Formula	Case	Theory	Remark	Result
AlHMe2 adsorbed on α-cristobalite SiO2(101) with 4.9 single silanols per nm²	associative (non-dissociative) adsorption at 0.61 nm⁻²	RPBE-D3//r²SCAN+rVV10	the same calculation in r2SCAN+rVV10 missed its lab check; counts from the monomer, though the vapour can be largely dimers	E$_{slab}$+ads − E$_{slab}$ − E$_{ads}$,free -1.06 eV
AlMe2Cl adsorbed on a free monolayer of MoS2	associative (non-dissociative) adsorption at 0.72 nm⁻²	RPBE-D3//r²SCAN+rVV10	not checked against measurements; counts from the monomer, though the vapour can be largely dimers	E$_{slab}$+ads − E$_{slab}$ − E$_{ads}$,free -0.62 eV
acetone adsorbed on fluorinated monoclinic HfO2(-111), with 18.3 F per nm²	associative (non-dissociative) adsorption at 0.76 nm⁻²	rev-vdW-DF2//r²SCAN+rVV10	not checked against measurements; the surface is metastable, as it has a lower form; a bond of the surface opens	E$_{slab}$+ads − E$_{slab}$ − E$_{ads}$,free -1.23 eV
atomic F adsorbed on fluorinated rutile SnO2(110), with 4.7 terminal F and 4.7 bridging F per nm²	adsorbate loading of 0.78 per nm²	RPBE-D3//r²SCAN+rVV10	not checked against measurements; depends on the slab's thickness	E$_{slab}$+ads − E$_{slab}$ − E$_{ads}$,free -0.23 eV; adsorption energy E$_{ads}$, with ½ E(F$_2$) as the adsorbate reference 0.74 eV
NH$_2$ on H-terminated diamond(100)-(2×1), one H per dimer atom	associative (non-dissociative) adsorption at 0.99 nm⁻²	HSE06-D3//r²SCAN+rVV10	not checked against measurements	E$_{slab}$+ads − E$_{slab}$ − E$_{ads}$,free -0.14 eV
H$_2$S on β-Si$_3$N$_4$(0001) terminated by 6.0 Si-H plus 6.0 NH per nm²	associative (non-dissociative) adsorption at 0.67 nm⁻²	RPA+rSE@PBEsol//r²SCAN+rVV10	not checked against measurements	E$_{slab}$+ads − E$_{slab}$ − E$_{ads}$,free -0.25 eV
methanol adsorbed on clean MgO(100)	associative (non-dissociative) adsorption at 0.71 nm⁻²	ωB97M-V//r²SCAN+rVV10	-	E$_{slab}$+ads − E$_{slab}$ − E$_{ads}$,free -0.67 eV
cyclo[CH2CH2CH2CH2CHCH] adsorbed on Si-terminated C49-TiSi2(021) (axes a < c < b)	-	r²SCAN+rVV10//rev-vdW-DF2	the same calculation in rev-vdW-DF2 missed its lab check	chemisorption or physisorption energy (negative if bound) -1.37 eV; ΔE$_{form}$ (ref. CH$_4$(g) and H$_2$(g)) 4.54 eV
atomic Cl adsorbed on fluorinated β-Ga2O3(010), with 2.9 terminal F and 8.7 bridging F per nm²	coverage 0.73 per nm²	HSE06-D3//r²SCAN+rVV10	not checked against measurements; the surface is metastable, as it has a lower form	E$_{slab}$+ads − E$_{slab}$ − E$_{ads}$,free -0.77 eV; adsorption energy E$_{ads}$, with ½ E(Cl$_2$) as the adsorbate reference 0.55 eV
atomic H adsorbed on bare Cu(111)	coverage 1.14 per nm²	rev-vdW-DF2	the same calculation in r2SCAN+rVV10 missed its lab check	E$_{slab}$+ads − E$_{slab}$ − E$_{ads}$,free -2.63 eV; adsorption energy E$_{ads}$, with ½ E(H$_2$) as the adsorbate reference -0.20 eV
CO$_2$ adsorbed on amorphous Al$_2$O$_3$ with 7.2 F per nm²	associative (non-dissociative) adsorption at 0.90 nm⁻²	HSE06-D3//r²SCAN+rVV10	not checked against measurements; one small patch, and a learned potential made the glass; the surface is metastable, as it has a lower form	E$_{slab}$+ads − E$_{slab}$ − E$_{ads}$,free -0.52 eV
N$_2$/Mo(111) adsorption system	-	optB88-vdW//rev-vdW-DF2	the same calculation in rev-vdW-DF2 missed its lab check	chemisorption or physisorption energy (negative if bound) -1.26 eV; ΔE$_{form}$ (ref. NH$_3$(g) and H$_2$(g)) 0.29 eV